{"formula": "amorphous-phase Zr2Al2O7", "case": "reaction Al-O + H2O → Al-OH + H-O of one molecule with one Al-O bond, at a representative 1.81 Å Al–O bond, with the attacked Al coordinated by 5 O, and the leaving O by 1 Al and 2 Zr at 112° and 133° to that bond", "xc": "transition-state theory on r2SCAN+rVV10", "remark": "not checked against measurements; a learned potential made the glass; other bonds change too; may be several orders of magnitude too high; the search is unsure in glasses with a metal; includes the molecule's move from another atom, where it may react more easily; rough, as the saddle's unstable mode wasn't resolved; the attacked bond doesn't fully break; a higher saddle may lie on the way; no tunnelling or back reaction", "log10 of the reaction rate constant k in s⁻¹ at 25 °C, starting from the molecular precursor state beside the bond": 6.3}
{"formula": "a-Ga-Zn-O (cation ratio Ga:Zn = 1:5)", "case": "O atom (bonded to 4 Zn; 3.16 Å from the defect) at an O vacancy holding two H (charge 0; as two H on metals; the missing O was bonded to 4 Zn; nearest metals Zn at 1.7 Å, Zn at 1.8 Å, Zn at 2.8 Å, Zn at 2.9 Å and Zn at 3.7 Å)", "xc": "DFT-r2SCAN", "remark": "not checked against measurements; a learned potential made the glass; with the core hole its sign may differ", "O 1s XPS binding energy shift (initial-state approximation) referenced to the mean of all O sites in the defect-free film [eV]": -0.38, "O 1s binding energy shift in the initial-state approximation, relative to the same atom without the defect [eV]": -0.02}
{"formula": "a-Si3N4 slab terminated by NH2 (4.3 nm⁻²) and NH (4.3 nm⁻²)", "case": "MoO2Cl2 adsorbed on a full inhibitor layer of phenol (bound by phenol → C6H5O* + H*; 1.7 per nm²), 1.16 nm² periodic slab model", "xc": "transition-state theory on optB88-vdW//r2SCAN+rVV10", "remark": "not checked against measurements; one patch of a glass that a learned potential made; the slab has a lower form; with estimated vibrations", "Arrhenius activation energy of molecular desorption at 400 °C [eV]": 1.41, "base-10 logarithm of the rate constant for desorption of the intact molecule in s⁻¹ at 250 °C": 3.9, "base-10 logarithm of the rate constant for desorption of the intact molecule in s⁻¹ at 400 °C": 6.9, "base-10 logarithm of the rate constant for desorption of the intact molecule in s⁻¹ at 550 °C": 8.8}
{"formula": "a-In-Ga-O (cation ratio In:Ga = 3:1)", "case": "metal atom (of those within 4 Å) whose 1s level changes most at an O vacancy (charge +2)", "xc": "HSE06 on r2SCAN geometries", "remark": "such values missed their lab check; a learned potential made the glass; some sites include a lasting rearrangement of the glass", "absolute ⁷¹Ga C_Q (mean of 4 sites where that metal is Ga) [MHz]": 23.0, "lowest absolute value of e²qQ/h (C_Q) for ⁷¹Ga among 4 such sites occupied by gallium [MHz]": 10.8, "magnitude of the strongest ⁷¹Ga NMR quadrupolar coupling C_Q among 4 such Ga sites [MHz]": 31.6, "1σ dispersion of the absolute quadrupole coupling constant C_Q of gallium-71 over 4 sites occupied by gallium [MHz]": 9.7}
{"formula": "Ruddlesden-Popper-type Sr3Ti2O7 in which Ti is partly replaced by Al and Nb (1 and 1, respectively, per 2 formula units)", "case": "lowest arrangement found, stress-free, space group Amm2", "xc": "r2SCAN+rVV10", "remark": "not checked against measurements", "⟨Nb–X⟩ bond length [angstrom]": 1.978, "shortest bond distance involving niobium [angstrom]": 1.972, "effective coordination number of Nb": 6, "maximum displacement d_max of Nb from its ideal site [angstrom]": 0.01, "maximum displacement d_max of O from its ideal site [angstrom]": 0.08}
{"formula": "wurtzite aluminium nitride", "sg": "P6_3mc, hexagonal", "case": "S interstitial, in the lowest-energy configuration along its migration path", "xc": "DFT-PBEsol", "remark": "depends on the cell's size; a rival form or path lies close; not checked against measurements", "P_min (q = -2, EF at VBM), lowest principal value of the elastic dipole tensor Pij (P > 0 for expansion) [eV]": 9.2, "middle of the three eigenvalues of the elastic dipole P, charge state q = -2, Fermi level pinned at the VBM, P > 0 for expansion [eV]": 35.6, "P_max(q = -2, EF = E_VBM), largest eigenvalue of the elastic dipole tensor (positive = expansion) [eV]": 36.4}
{"formula": "clean (2 × 1) Si(001) surface", "case": "gain peak (mostly the Sn-H stretch of SnH3 bonded to Si) in the infrared difference spectrum (after less before, reacting groups only, field normal to the surface, 20 cm-1 line width) of the step SnH4(g) → SnH3* + H* (at the two atoms of one dimer (bare Si and bare Si)), slab model with a cell area of 2.4 nm²", "xc": "r2SCAN+rVV10", "remark": "not checked against measurements; this method's intensities are noisy on Si and Ge, and weak ones by twofold or more; the product may have lower forms", "integrated absorption intensity A gained per cell, as for one IR line of equal height [km/mol]": 62}
{"formula": "isolated ZnO(11-20) slab of 10 cation planes built from the P6_3mc wurtzite phase", "case": "εxx = εyy = +2%, clean slab", "xc": "one-shot HSE06 on r2SCAN+rVV10 orbitals and geometries", "remark": "this method missed its lab check; the k-mesh can miss a band edge", "depth of the bulk valence band maximum below the average of the two surface vacuum levels [eV]": 7.28}